Calculated properties

Crystal; Symmetry; Case; Functional; Remark; Result
SmAsS; No. 62; (001) surface, top layer SmS, then As; DFT (r2SCAN); -; surface energy 1.13 J/m²
ZnO; -; H migration by the interstitial mechanism, wurtzite, charge +1; hybrid DFT (HSE06); this method missed its lab check; migration barrier (in all three dimensions) 0.75 eV